1. tetragonal LaYAl2O6 (I-42m, no. 121), +2.4% biaxial strain in the (001) plane, other dimensions held: PBEsol electron effective mass 0.67 mₑ
2. LaBiGa2O6 (P-3m1): MACE-MPA-0 (machine-learned potential) formation enthalpy -2.19 eV per atom
3. HfTiSi2 (Pmmm): PBE formation enthalpy -0.47 eV per atom
4. Fe2Ru3Ni3 (Pmmm), +1.2% uniaxial strain along [010]: PET-OMat-S (machine-learned potential) energy relative to the unstrained structure 0.858 meV/atom, σ (uniaxial, tension positive) 1.933 GPa
5. orthorhombic ruthenium diselenide (Pnnm, no. 58): PBEsol cell parameter a 4.845 Å, b lattice parameter 5.938 Å, unit-cell edge length c 3.748 Å, ρ 7.978 g/cm^3, average nearest-neighbor distance ⟨dNN⟩ 2.440 Å, shortest Ru nearest-neighbour distance 2.440 Å; vs experiment: RuSe2 (pyrite, Pa-3): density = 8.25 g/cm³
6. trigonal LiCAF (P-31m, no. 162): WC (remark: doubtful: it includes the strain energy of another functional's geometry) energy relative to the P-31c ordering 322.6 meV/atom
7. cubic perovskite lead metastannate, +2% uniaxial strain along [001]: PBEsol (remark: doubtful) orientationally averaged effective hole mass (harmonic average) 1.436 mₑ
8. HfVN2 (P4/mmm): PET-OMat-S (machine-learned potential) (remark: not the ground state; without LO-TO splitting) top zone-centre optical mode 535 1/cm